Simulation summary

Compound & Space group & System & Method & Remark & Result \\
\hline
gas-phase dissociation MoCl5(SMe) → MoCl5 + SMe & - & - & ωB97M-V//ωB97X-D3(BJ) & not checked against measurements; spin-contaminated & D_0 0.72 eV \\
the reaction cyclo[CH(CH(CH3)2)CH2CH2CH(CH3)CH2CH2]* → cyclo[C(CH(CH3)2)CH2CH2CH(CH3)CH2CH2]* + H* on Ru(10-15) & - & - & harmonic transition-state theory on rev-vdW-DF2 & this method missed its lab check on barriers & log10 of the forward rate constant in s⁻¹ at 200 °C 6.9; log10 of the forward rate constant in s⁻¹ at 300 °C 7.9; log10 of the forward rate constant in s⁻¹ at 400 °C 8.6; log10 of the reverse rate coefficient in s⁻¹ per surface site at 300 °C, for unit coverages of the reacting species 5.0; log10 of the fraction of gas-phase collisions with the surface that lead to reaction at 300 °C 0.0 \\
the gas-phase dissociative ionization e⁻ + MoOCl(OiPr) → MoCl(OiPr) + O⁺ + 2 e⁻ & - & - & r2SCAN-D4//ωB97X-D3(BJ) & not checked against measurements & 0 K thermochemical threshold energy 20.54 eV \\
rutile TiO2 with 2 Lu for Ti and 1 O vacancy in 16 formula units & - & lowest arrangement found, stress-free, space group P1, the ideal rutile cell's axes a ≤ b & LDA & not checked against measurements; the rutile cell can't hold a distortion that may lower it; the cell is polar, so this may be a frozen ferroelectric's response; undoped rutile TiO2 comes out much too soft; includes local shifts around the defects & ionic contribution to the polarization based on formal charges 9.1 μC/cm² \\
bare W(110) & - & triethylaluminium adsorbed on a full inhibitor layer of aniline (bound by aniline → C6H6N* + ½ H2; 2.0 per nm²), 1.48 nm² cell, gas at 10 Pa & transition-state theory on optB88-vdW//r2SCAN+rVV10 & not checked against measurements; the inhibitors move aside, over an unknown barrier; with estimated vibrations & log10 of the equilibrium fractional coverage by the intact molecule at 250 °C, ignoring reactions 0.0 \\
titanium carbide & Fm$\bar{3}$m & cobalt diffusion via vacancies, on Ti's site, paired with a vacancy of Ti & PBEsol on r2SCAN geometries & not checked against measurements & impurity–vacancy binding energy (positive if attractive) 0.97 eV \\
amorphous SiO$_{2}$ with one OH group per six Si atoms (Si$_{36}$O$_{75}$H$_{6}$ model) & - & reaction Si-OH + HCl → Si-Cl + H2O of one molecule with one Si-OH bond, at one 1.61 Å bond picked for a low transition state, with the attacked Si bonded to 4 O, and the leaving O to 1 H and 1 Si at an angle of 125° to the bond & r2SCAN on r2SCAN+rVV10 geometries & barely checked against measurements; the glass is a bond-switching model; probably about 0.2 eV too low, to judge by coupled cluster on molecules; the highest of 2 saddles & reaction barrier measured from the free molecule and the empty glass 0.88 eV; E$_{TS}$ − E(lowest state of the molecule beside the bond) 0.92 eV \\
gaseous ZnH(NMe2) & - & - & PBE0-D3(BJ) & - & permanent dipole moment 0.22 D; HOMO energy, E$_{HOMO}$ -5.73 eV; calculated HOMO/LUMO gap, ΔE$_{H}$-L 5.27 eV; zero-point vibrational energy 230.2 kJ/mol; standard molar entropy S°_m(298 K) 323 J/(mol K); ω of the strongest IR band (harmonic) 2953 cm-1 \\
an isolated pair of neutral O and Mg atoms & - & lowest electronic state found & scalar-relativistic r2SCAN & - & highest occupied one-electron energy level at an internuclear separation of 0.7 Å -4.47 eV; highest occupied one-electron energy level at an internuclear separation of 0.8 Å -4.45 eV; highest occupied one-electron energy level at an internuclear separation of 0.9 Å -4.45 eV; highest occupied one-electron energy level at an internuclear separation of 1 Å -4.57 eV; highest occupied one-electron energy level at an internuclear separation of 1.1 Å -4.72 eV; highest occupied one-electron energy level at an internuclear separation of 1.2 Å -4.93 eV \\
Al(acac) adsorbed on Co(0001) & - & acac: acetylacetonate & rev-vdW-DF2 & this method missed its lab check & reaction energy to form it from solid aluminum and gaseous CH$_{4}$, H$_{2}$O and H$_{2}$ 2.40 eV \\
layered hexagonal (held flat) AlN with Cr on 50% of the cation sites & - & stress-free, one quasi-random Al24Cr24N48 cell & r2SCAN+rVV10 & - & effective coordination number of Al 4.8; mean bond length at Al sites 1.955 Å; effective coordination number of Cr 4.9; mean bond length at Cr sites 2.016 Å; effective coordination number of N 4.8; mean bond length at N sites 1.984 Å \\
amorphous mixed oxide of indium, gallium and zinc in the atomic proportions 5:1:3 & - & O atom (bonded to 1 In and 3 Zn at 1.91 to 2.35 Å), defect-free, quenched sample 2 & r²SCAN & such values missed their lab check; a learned potential made the glass & nuclear quadrupole coupling constant C_Q of ¹⁷O -1.60 MHz; η$_{Q}$ 0.46 \\
O vacancy near the amorphous HfO$_{2}$/amorphous InGa$_{3}$Zn$_{2}$O$_{8}$ interface & - & 6.3 Å into the amorphous InGa3Zn2O8 from interface 1, total charge 0, reaction: the O vacancy + H2 → 2 H on its cations & RPBE & one path at one site in one model; an end point may not be fully relaxed; not checked against measurements & forward reaction barrier 0.54 eV; reverse barrier 0.65 eV; ΔE = E$_{final}$ − E$_{initial}$ -0.11 eV \\
the gas-phase reaction Hf(MeCp)(OtBu)3 → Hf(MeCp)(OH)(OtBu)2 + Me2C=CH2 & - & - & ωB97M-V//PBE0-D3(BJ) & not checked against measurements & molar enthalpy of reaction, Δ_rH_m, at 298 K 76.1 kJ/mol; Gibbs free energy of reaction at 298 K and 1 bar 21 kJ/mol; Gibbs free energy of reaction at 500 K and 1 bar -19 kJ/mol; Gibbs free energy of reaction at 700 K and 1 bar -60 kJ/mol \\
tetragonal (P42/nmc) Hf$_{0.5}$Zr$_{0.5}$O$_{2}$ co-doped with 3.12 at.% Al and 3.12 at.% Ta (cation basis) & - & stress-free, one quasi-random Hf15Zr15AlTaO64 cell & LDA & not checked against measurements & calculated E$_{gap}$ (counting any defect levels) 3.79 eV \\
InGaZnO$_{4}$ in the amorphous phase & - & O atom (bonded to 1 In and 2 Ga at 1.85 to 2.09 Å), defect-free, quenched sample 7 & HSE06 on r2SCAN geometries & such values missed their lab check; a learned potential made the glass & nuclear quadrupole coupling constant C_Q of ¹⁷O 7.28 MHz \\